According to the study of doping limits (r2SCAN, against HSE06's band edges), ZnInAlTe4 (I-4) has a n-type doping limit below the conduction-band bottom of 0.36 eV, a p-type doping limit above the valence-band top of 0.60 eV and a higher doping limit of 0.60 eV. At the the study of doping limits (r2SCAN, against HSE06's band edges) level, cubic dirubidium selenide shows a n-type doping limit below the conduction-band bottom of -0.81 eV and a p-type doping limit above the valence-band top of 0.39 eV.